Calculated properties

crystal; case; method; remark; result
BuSH adsorbed on amorphous Si2N2O with 1.7 NH2, 3.4 OH and 3.4 NH per nm²; associative (non-dissociative) adsorption at 0.85 nm⁻²; RPBE-D3//r2SCAN+rVV10; "not checked against measurements; one small patch, and a learned potential made the glass; the surface is metastable, as it has a lower form"; electronic adsorption energy ΔE_ads, exothermic negative -0.70 eV
C at the asymmetric 52.2° grain boundary (3 -4 0)/(2 -11 10) (Σ75) in fcc Rh; lowest arrangement found, 3.69 solute atoms per nm²; PBEsol; not checked against measurements; E_seg relative to the most stable site in bulk Rh, averaged per solute atom (negative if bound) -0.71 eV
adsorbate-free Mo(110); Cl atom (bonded to Si) of intact adsorbed SiCl4, θ = 0.89 nm⁻²; RPBE ΔSCF on r2SCAN+rVV10 geometries; "not checked against measurements; at best metastable, as a reacted form is lower; a charge-transfer final state, so the main line may lie higher"; Cl 2p3/2 binding energy shift relative to Cl bonded to Si in gas-phase SiCl4 (work function of the adsorbate-free surface added) -1.50 eV
pair of neutral Br and Tl atoms in vacuum; most stable electronic state found; scalar-relativistic r2SCAN; -; "energy of the highest occupied orbital at an internuclear distance of 0.35 Å -4.55 eV; energy of the highest occupied orbital at an internuclear distance of 0.4 Å -3.79 eV; energy of the highest occupied orbital at an internuclear distance of 0.45 Å -3.37 eV; energy of the highest occupied orbital at an internuclear distance of 0.5 Å -2.38 eV; energy of the highest occupied orbital at an internuclear distance of 0.6 Å -2.77 eV; energy of the highest occupied orbital at an internuclear distance of 0.7 Å -2.11 eV"
Mo(110)/w-Al0.67Sc0.33N(0001)/Mo(110) capacitor in short circuit; 8 cation planes thick, ordered alloy with zigzag chains of the rarer cation, bcc Mo strained to fit the film, abrupt single-domain model, with 1 N added for each outermost cation at its top interface, polarized toward the top interface; PBEsol on r2SCAN+rVV10 geometries; not checked against measurements; out-of-plane internal field E_int in the film (positive if parallel to the polarization) 5.0 MV/cm
methylated amorphous SiO2 (a model of SiOCH), with 2.8 Si-CH3 and 1.4 OH per nm²; reaction O-H* + Ru(EtCp)2 → O-Ru(EtCp)* + EtCpH (Ru(EtCp)2 = bis(ethylcyclopentadienyl)ruthenium), 1.45 nm² cell, gas at 10 Pa; transition-state theory on rev-vdW-DF2//r2SCAN+rVV10; "this method missed its lab check on sticking probabilities; a higher saddle may lie on the way; one patch of a glass that a learned potential made; the product can fall back, so it assumes a further step that takes 1 s; the slab may have a lower form"; "log10 of the site-normalised net rate (s⁻¹) at 150 °C, parallel reactions not considered -17.8; log10 of the site-normalised net rate (s⁻¹) at 250 °C, parallel reactions not considered -13.6; log10 of the site-normalised net rate (s⁻¹) at 350 °C, parallel reactions not considered -10.9; log10 of the site-normalised net rate (s⁻¹) at 450 °C, parallel reactions not considered -9.3"
amorphous Si3N4 with 4.3 NH2 and 4.3 NH per nm²; "tetrakis(dimethylamido)hafnium adsorbed on a full inhibitor layer of HCOOH (bound by HCOOH + NH2* → CHO2* + NH3; 4.3 per nm²), 1.16 nm² cell, gas at 10 Pa"; transition-state theory on optB88-vdW//r2SCAN+rVV10; "not checked against measurements; one patch of a glass that a learned potential made; the slab has a lower form; with estimated vibrations"; lg θ_eq for molecular adsorption at 250 °C, with no reactions considered -5.9
amorphous indium gallium zinc oxide with an atomic ratio of In:Ga:Zn = 3:1:1; "O atom (bonded to 2 In and 1 Ga; 3.04 Å from the defect) at an O vacancy holding one H (charge -1; as H on metal; the missing O was bonded to 2 In and 2 Zn; nearest metals Zn at 2.0 Å, In at 2.3 Å, In at 2.4 Å, Ga at 2.5 Å and Zn at 2.6 Å)"; LAK on r2SCAN geometries; "such values missed their lab check; a learned potential made the glass; it may ionize in a larger cell; metals trap two of the electrons, and in HSE06 such forms are almost never as stable as charge +1"; electric quadrupole coupling constant C_Q of the O-17 nucleus 3.05 MHz